Simulation summary

At the r2SCAN meta-GGA level, the β-Cu3Ti (100) surface shows a surface energy of 1.94 J/m2.

According to r2SCAN meta-GGA, the Ti2K6O7 (11-1) surface [P21/c] has a surface energy of 0.48 J/m2.

According to r2SCAN+U, the Ti5Ni3Li4O16 (011) surface [P2/m] has a surface energy of 1.24 J/m2.

At the r2SCAN+rVV10 level, the Ti4NdSr2NaO12 (001) surface [P-42m] shows a surface energy of 1.45 J/m2.

At the r2SCAN meta-GGA level, the Pt6Ca2As3 (11-21) surface [P-62m] shows a surface energy of 1.03 J/m2.

At the r2SCAN meta-GGA level, the Ru3Co4 (107) surface [I4/mmm] shows a surface energy of 2.23 J/m2.

According to r2SCAN meta-GGA, the (101) surface of Fe13Ir3 [P4/mmm] has a surface energy of 2.53 J/m2.

At the r2SCAN meta-GGA level, the (11-3) surface of Sr2ScSbO6 [P21/c] shows a surface energy of 1.48 J/m2.

At the r2SCAN meta-GGA level, the CdK4As2 (10-17) surface [R-3m] (remark: perhaps lowered by a distortion) shows a surface energy of 0.26 J/m2.

According to r2SCAN meta-GGA, the CuScSi (10-10) surface [P-62m] has a surface energy of 1.90 J/m2.

At the r2SCAN+rVV10 level, the K3SiTe3 (110) surface [C2/m] shows a surface energy of 0.31 J/m2.

According to r2SCAN meta-GGA, the (105) surface of Zr2Cu [I4/mmm] has a surface energy of 1.87 J/m2.